r²SCAN gives a (100) slab of Zr5Cu4 in #139 an E_surf of 1.94 J/m2. HSE06 gives Be2Si3CN4 in #115 a calculated bandgap of 3.12 eV. r²SCAN with spin-orbit coupling predicts that CsGa11Sb12 in #5 has a r2SCAN+SOC band gap of 0.50 eV. r²SCAN+rVV10, from the Fermi surface gives TaAu2 in P6/mmm an average unscreened plasma frequency of 5.04 eV. HSE06 gives Li2CuBi in #216 a calculated minimum direct band gap of 0.17 eV. r²SCAN gives Ga2Al3SI9 in #2 a G-modulus of 3 GPa and a Young's modulus of elasticity of 8 GPa. HSE06+D3 predicts that KZnInSbAs in Pnma has a cell volume per atom of 26.6 Å³/atom. r²SCAN+rVV10 predicts that Be2(NH3)B4N4F4 in #143 has a calculated bandgap of 4.58 eV. r²SCAN+rVV10 predicts that a (103) slab of KCu2Se2 in #139 has a vacuum work function of 4.56 eV. Boltzmann equation in r²SCAN, with Rb's mass set to 132.9 gives Rb2Hg2Cd4Te7 in #102 (temperature: 300, mass of: Rb, mass: 132.9) a relative coherence contribution to the lattice thermal conductivity at room temperature (BTE, r2SCAN, one element's mass changed) of 37.17 %, a 4-phonon to total scattering rate ratio τ_4ph⁻¹/τ_tot⁻¹ for heat-carrying modes with one element's mass rescaled (phonon BTE, r2SCAN, 300 K) of 22.7 %, a Λ_50 at room temperature (phonon BTE, r2SCAN, mass of one element changed) of 5.0 nm, a BTE-calculated LTC along the a axis at room temperature using r2SCAN with one element assigned a different mass of 0.22 W/mK, a b-axis lattice thermal conductivity at room temperature (BTE, r2SCAN) with the atomic mass of one element changed of 0.22 W/mK and a κ_ph ∥ c (300 K, phonon BTE, DFT-r2SCAN, modified mass for one element) of 0.42 W/mK. HSE06 predicts that Cs3As7 in #36 has a calculated bandgap of 2.13 eV. r²SCAN predicts that Ta5N6 in #193 has a second-highest principal plasma energy divided by the highest of 0.79, a solar absorption efficiency of a flat surface of 53 %, a visible light transmission (VLT) at 200 nm film thickness of 0.00 %, a LSPR quality factor −ε′/ε″ (λ = 555 nm) of 0.00, a 555 nm reflectivity of 46 % and a reflectance difference between polarizations at 555 nm of 14 points.